Computed values

rev-vdW-DF2 run on α-cristobalite SiO2(101) with 4.9 single silanols per nm², band of the O-H stretch of hydrogen-bonded OH bonded to Hf and Si (one mode per cell) at the reacting site before the step O-HfCl3* + H2O → O-HfCl2(OH)* + HCl (earlier: HfCl4 binds at O-H and loses Cl as HCl), 1.6 nm² cell finished: d_avg of the bonds involved in the stretching mode = 0.990 Å
r2SCAN run on InGaZnO4 (amorphous), In atom (bonded to 6 O; to 5 O without the defect; 3.35 Å from the defect) at an O vacancy (charge +2; the missing O was bonded to 3 In and 1 Zn; nearest metals Zn at 1.7 Å, In at 2.2 Å, In at 2.3 Å, Ga at 3.1 Å and Ga at 3.3 Å) (remark: not checked against measurements; a learned potential made the glass; includes a lasting rearrangement of the glass; without the cell's charged background, about 0.2 eV higher per unit of positive charge; with the core hole its sign may differ) finished: ΔEB(In 1s, initial state) with respect to the pristine-film In average = -0.54 eV, initial-state indium 1s core-electron binding energy minus that of the same atom without the defect = -0.68 eV
harmonic transition-state theory on RPBE//rev-vdW-DF2 run on SiH4* dissociation to SiH3* + H* over Si-precovered, Si-terminated CoSi2(111) (16.1 adatoms/nm²), 1.12 nm² of surface per periodic cell finished: log10 of the reverse rate constant in s⁻¹ at 300 °C, per site at unit coverages = -0.2, log10 of the reactive sticking coefficient at 300 °C = -9.3
rev-vdW-DF2 run on Al(C2H5)3 on Al/Ni-terminated NiAl(110) with 5.3 preadsorbed C2H5 per nm², 0.94 nm² of surface per periodic cell (remark: a rough estimate, and no saddle) finished: energy barrier for the molecule to penetrate the adlayer, relative to the gas phase = 0.94 eV
rev-vdW-DF2 run on inward diffusion of H at the Ir(111) surface, the most weakly bound atom of an adsorbed layer of 15.5 H atoms/nm² (9 per cell), with the others left on the surface, from its most stable site up to 2.15 Å deep to that 2.15 to 4.3 Å deep (remark: not checked against measurements) finished: overall activation barrier Ea (not ZPE-corrected) = 0.55 eV, ZPE(TS) − ZPE(IS) = 0.04 eV, attempt frequency at 300 °C = 8.8e+12 s⁻¹
optB88-vdW//r²SCAN+rVV10 run on hydroxylated m-ZrO2(-111) with 4.5 bridging OH/nm², reaction Si(nPr)(OMe)3 → Si(nPr)(OMe)2* + OMe* (Si(nPr)(OMe)3 = trimethoxy(propyl)silane), cell footprint 1.33 nm² (remark: not checked against measurements) finished: ΔE_rxn (separated reactants → adsorbed products) = -1.73 eV
r²SCAN+rVV10 run on β-Si3N4(0001) surface with OH and NH densities of 6.0 and 6.0 nm⁻², respectively, reaction O-[C3H9Si]* + MoCl5 → O-MoCl4* + [C3H9Si]Cl at a full inhibitor layer of (dimethylamino)trimethylsilane (bound by SiMe3(NMe2) + H* → SiC3H9* + C2H7N; 2.0 per nm²), less one molecule per cell,, cell footprint 1.50 nm² (remark: an unconfirmed saddle; the slab has a lower form) finished: Si–Cl distance of the forming or breaking bond in the activated complex = 2.24 Å, Mo–O distance of the forming or breaking bond in the activated complex = 5.67 Å, Si–O distance of the forming or breaking bond in the activated complex = 2.84 Å, Mo–Cl distance of the forming or breaking bond in the activated complex = 2.62 Å
ωB97M-V/SMD//B3LYP-D4 with 12 explicit outer waters and a learned potential's vibrations run on aqueous conversion of [NbO(C2H3O2)(OH)2(H2O)] (octahedral, singlet, ligand bound by 2 carboxyl O) to [NbO(C2H3O2)(OH)2(H2O)2] (octahedral, singlet, ligand bound by 1 carboxyl O), balanced by liquid water; ligand, in any protonation state: acetate (remark: not checked against measurements; unsure by about 10 kJ/mol) finished: standard-state Gibbs free energy change (25 °C) = 2.0 kJ/mol
PBE0-D3(BJ)/SMD//B3LYP-D4 run on splitting of the Si–N linkage of Si(NH2)2F-NHSiH3 (a molecular model of silicon nitride) by a pair of HF molecules in aqueous media, associative reaction path, 1 M etchant as a preformed complex, 3 added explicit waters (remark: this method missed its lab check; the change with temperature is unreliable; probably overstates the barrier, as another protonated group would leave first; ωB97M-V's Si-N barriers are far below those from measured etch rates) finished: log10 of the Eyring rate constant per bond (s⁻¹) at 80 °C and 1 M preassociated etchant = 5.1
r²SCAN ΔSCF on r²SCAN+rVV10 geometries run on clean Mo(110), surface Mo atom (bonded to 10 Mo, and to Ti and Cl of the adsorbate; level with the adsorbate-free surface's top heavy atom; one of 3 alike) beside the adsorbed product of the step TiCl4 → TiCl3* + Cl*, adsorption density 0.89 nm⁻² (remark: its lab check passed, but had no case like this; the product may have lower forms) finished: Mo 3d5/2 core-level binding energy relative to EF (calibrated against one experimental peak) = 227.66 eV, binding energy offset of the molybdenum 3d5/2 photoemission peak from the substrate's own peak = -0.24 eV, Mo 3d5/2 initial-state shift vs. the substrate line = -0.18 eV, final-state (screening) contribution to the Mo 3d5/2 binding energy shift from the substrate line = -0.06 eV
a collision-limit estimate on ωB97M-V//PBE0-D3(BJ) with Lindemann falloff run on the gas-phase reaction Al(CH3)ClI → Al(CH3)Cl + I (remark: not checked against measurements) finished: log10 of the upper-bound first-order rate constant (s⁻¹) at 300 °C under 100 Pa of N2 = -15.2
rev-vdW-DF2 run on Ru_3 cluster on H-terminated Si0.5Ge0.5(100)-(2×1) (one H per dimer atom), lowest-energy structure found, surface reactions included (remark: the same calculation in r2SCAN+rVV10 missed its lab check; an atom lies within the surface; may include a change of the surface itself; it reacts with the surface, and a lower structure may well be missing) finished: energy gain per atom on clustering of isolated adatoms (positive if clustering is favourable) = 1.31 eV
r²SCAN ΔSCF run on wurtzite ZnO, zinc-site arsenic, charge +3, atom: Zn with 4 O at 1.92 to 2.24 Å, 3.4 Å from the defect (remark: such values missed their lab check, which had only other elements) finished: Zn 2p BE shift vs. pristine crystal = 1.52 eV, initial-state contribution to the Zn 2p core-level shift relative to the perfect crystal = 1.54 eV, final-state contribution to the Zn 2p core-level shift relative to the perfect crystal = -0.02 eV
HSE06 run on an O vacancy with added Cl near the interface of amorphous SiO2 on amorphous InGaZnO4 (model 2), 1.2 Å into the amorphous InGaZnO4 from interface 1 (remark: one site in one model; not checked against measurements) finished: E_bind of Cl (isolated-atom reference, positive = stable against loss of the atom), same charge +1 with and without the atom = 4.10 eV
r²SCAN + Boltzmann transport with a constant relaxation time run on C15 LaNi2 (space group Fd-3m), r2SCAN structure (remark: this method missed its lab check on Hall coefficients for a constant mean free path) finished: ordinary Hall effect (OHE) coefficient at 295 K (weak field, negative for electrons) = 2.77 ×10⁻¹⁰ m³/C
r²SCAN+rVV10 run on O-precovered Ru(0001) (0.25 ML, hcp sites, 2×2), surface O atom (bonded to 3 Ru, and to Ga of the adsorbate; level with the adsorbate-free surface's top heavy atom) beside intact adsorbed GaMe3, adsorption density 0.99 nm⁻² (remark: at best metastable, as a reacted form is lower) finished: O-Ru bond length (min) = 2.04 Å, longest O-Ru bond distance = 2.05 Å, bond length between surface O and adsorbate Ga = 2.12 Å
ωB97M-V/C-PCM//B3LYP-D4 run on aqueous oxidation of the Si-Si bond of SiF-Si under the dimer of a nine-atom cage cut from Si(100) and capped with H (a cluster model of silicon) by HO2⁻, multistep oxidation in 1 M etchant with 3 extra explicit solvent waters (remark: this method missed its lab check; the change with temperature is unreliable) finished: log10 of the per-bond transition state theory rate in s⁻¹ at 80 °C in 1 M etchant = 7.5
r²SCAN+rVV10 run on wurtzite GaN with compensating vacancies on 2.08% of the cation sites and compensating vacancies on 2.08% of the N sites, stress-free, Ga47N47 cell (remark: this method missed its lab check) finished: high-frequency dielectric constant perpendicular to the c axis = 5.67, εzz^∞ (z ∥ c) = 5.69
scalar-relativistic r²SCAN run on free pair of neutral calcium and cesium atoms, lowest-energy state found, classical scattering from the repulsive branch, as a function of c.m. collision energy (remark: not checked against measurements) finished: cross section for momentum transfer at an energy of 100 eV = 5.24 Å², cross section for momentum transfer at an energy of 300 eV = 3.03 Å², cross section for momentum transfer at an energy of 1000 eV = 1.49 Å², cross section for momentum transfer at an energy of 3000 eV = 0.737 Å²
HSE06 run on baddeleyite-type HfO2, carbon in an interstitial position, minimum-energy configuration at every charge state (remark: the supercell may bias an open shell's anisotropy; not checked against measurements) finished: ΔEf (q = +1, EF = E_VBM) at a hydrostatic volume change ΔV/V0 = -1.5% = 68 meV, ΔEf (q = +1, EF = E_VBM) at a hydrostatic volume change ΔV/V0 = +1.5% = -73 meV, strain-induced shift in formation energy under -2% in-plane biaxial strain on (001), q = +1, EF = E_VBM = 235 meV, strain-induced shift in formation energy under +2% in-plane biaxial strain on (001), q = +1, EF = E_VBM = -229 meV, formation energy relative to the unstrained crystal at -1% strain under [100] uniaxial stress, charge +1, Fermi energy at the valence band edge = 8 meV, formation energy relative to the unstrained crystal at +1% strain under [100] uniaxial stress, charge +1, Fermi energy at the valence band edge = -9 meV
r²SCAN on r²SCAN+rVV10 geometries run on amorphous SiCN:H with a hydrogen content of 39 at.% (simulation cell Si36N22C28H54), reaction Si-N + H2S → Si-SH + H-N of one molecule with one Si-N bond, at a representative 1.81 Å Si–N bond, attacked Si coordinated by 1 H, 1 N and 2 C, leaving N by 3 Si at 109° and 123° to the bond (remark: barely checked against measurements; the glass is a bond-switching model; probably about 0.2 eV too low, to judge by coupled cluster on molecules) finished: ΔE‡ relative to the molecule's lowest minimum beside the bond = 1.19 eV
HSE06 on r²SCAN+rVV10 geometries run on brookite TiO2 with 4 La for Ti and 2 O vacancies in 8 formula units, lowest arrangement found, stress-free, space group P1 (remark: not checked against measurements; the brookite cell is probably only metastable; the brookite cell is partly reconstructed; the brookite cell's phonons weren't tested) finished: calculated VBM–CBM gap = 5.06 eV
r²SCAN+rVV10 run on hydroxyl-terminated hexagonal La2O3(0001) with a surface OH density of 10.0 nm⁻², surface O atom (bonded to 2 La, and to Hf of the adsorbate; 0.2 Å below the adsorbate-free surface's top heavy atom; one of 2 alike) beside the adsorbed product of the step O-H* + O-Hf(NMe2)3* → (O)2Hf(NMe2)2* + HNMe2 (earlier: Hf(NMe2)4 binds at O-H and loses NMe2 as HNMe2), adsorption density 0.83 nm⁻² (remark: one of several forms of this termination; the surface is metastable, as it has a lower form; the product may have lower forms) finished: O-La bond length (min) = 2.43 Å, longest O-La bond distance = 2.48 Å, bond length between surface O and adsorbate Hf = 1.96 Å
DD-PBE0 on HSE06 geometries run on theta-Al2O3 (space group C2/m), vacancy of Al, charge -1, spin 1, on the Al site with 4 O at a mean 1.77 Å, about C2h symmetry, nucleus: Al with 4 O at 1.73 to 1.80 Å, 3.2 Å from the atom with the most spin, mean of 2 alike (remark: the sign means little, as η is near 1) finished: e²qQ/h of ²⁷Al = -5.30 MHz
LAK run on HfRhSi (space group Pnma), structure optimized with r2SCAN, axes chosen so that c > a > b finished: product of bulk resistivity and electron mean free path for current along a, with constant mean free path = 20.5 ×10⁻¹⁶ Ω m², b-axis ρ₀λ figure of merit in the constant-mean-free-path approximation = 15.5 ×10⁻¹⁶ Ω m², product of bulk resistivity and electron mean free path for current along c, with constant mean free path = 14.9 ×10⁻¹⁶ Ω m², product of bulk resistivity and electron mean free path ρ0λ (constant λ, conductivity averaged over directions) = 16.6 ×10⁻¹⁶ Ω m²
r²SCAN+rVV10 run on Hf0.5Zr0.5O2 (polar orthorhombic Pca2₁) doped with Y on 6.25% of the cation sublattice and charge-balanced by vacancies on 1.56% of O sites, (111) film, in-plane biaxial strain -3%, a single quasi-random Hf15Zr15Y2O63 configuration finished: ECN of O = 3.4, mean interatomic distance from O to its bonded neighbors = 2.119 Å
PBE0-D3(BJ)//ωB97X-D3(BJ) run on reaction of RhCl3 with Si2H6 to form Rh(SiH3)Cl2 and SiH3Cl in the gas phase (remark: not checked against measurements; a ground state's spin is unsure) finished: 298 K reaction enthalpy = -177.8 kJ/mol
optB88-vdW//r²SCAN+rVV10 run on bare TiN(100), inhibitor layer of ethanethiol (bound by EtSH → C2H5S* + ½ H2), 1.78 nm² cell (remark: r2SCAN+rVV10 missed its lab check on layers' densities and losses) finished: saturated surface coverage, with filling stopped when sites run out or the energy gain per further molecule is more than 0.6 eV below that of the first = 5.0 molecules per nm²
transition-state theory on r²SCAN+rVV10 (no better than guessing on published processes) run on pair of bare Pt(111) and, as its reference, amorphous HfO2 with 6.7 OH/nm², initial uptake of MoO2Cl2 after the inhibitor 3-hexyne (100 Pa; a layer with a one-molecule gap in each cell wherever it stays), precursor supplied at 10 Pa (remark: this method missed its lab check on sticking probabilities; first steps on ideal surfaces, not a film's selectivity; one patch of a glass that a learned potential made; the limits are for a further step that takes 1 s or no time; this approach missed its lab check on selectivity; uptake on Pt(111) is rough) finished: lower bound on the uptake rate on Pt(111) relative to that on HfO2 at 250 °C, as log10 = -2.7, lower bound on the uptake rate on Pt(111) relative to that on HfO2 at 400 °C, as log10 = -5.9, lower bound on the uptake rate on Pt(111) relative to that on HfO2 at 550 °C, as log10 = -7.9, orders of magnitude by which uptake on Pt(111) is faster than on HfO2 at 250 °C, upper limit = 0.0, orders of magnitude by which uptake on Pt(111) is faster than on HfO2 at 400 °C, upper limit = 0.0, orders of magnitude by which uptake on Pt(111) is faster than on HfO2 at 550 °C, upper limit = 0.0
harmonic transition-state theory on RPBE//rev-vdW-DF2 run on the reaction Ti(C2H5)Cl3* → TiCl3* + C2H5* on Al-terminated γ-TiAl(110) finished: log₁₀ of the forward rate constant kf (s⁻¹) at 200 °C = 7.7, log₁₀ of the forward rate constant kf (s⁻¹) at 300 °C = 8.8, log₁₀ of the forward rate constant kf (s⁻¹) at 400 °C = 9.5
ωB97X-D3(BJ) run on gaseous AsH(tBu)⁺, singlet, rearranged, cation of: (tert-butyl)hydridoarsenic finished: q_Hirshfeld(As) = 0.49 e
scalar-relativistic r²SCAN run on free pair of neutral vanadium and bromine atoms, lowest electronic state found, unrestricted calculation finished: Nα − Nβ at R = 0.25 Å = 2, Nα − Nβ at R = 0.3 Å = 2, Nα − Nβ at R = 0.35 Å = 0.00, Nα − Nβ at R = 0.4 Å = 0.00, Nα − Nβ at R = 0.45 Å = 0.00, Nα − Nβ at R = 0.5 Å = 0.00